r2SCAN predicts that a two-dimensional crystal of PtSnNb2S8 (space group Pm) (2 ML) has a work function of 5.9 eV.

HSE06 gives a (10-10)-oriented film of CoSn (film thickness ~10 Å) a work function of 4.2 eV.

HLE16 gives a (111)-oriented film of ordered Mg2Si0.25Sn0.75 (thickness ≈ 12 Å, Hg substituted for the outermost Mg) (remark: doubtful) a work function of 4.9 eV.

PBEsol predicts that a (11-20) slab of TiTa2Ru4Al (space group R-3m) (10.9-Å-thick slab) has a work function of 4.7 eV.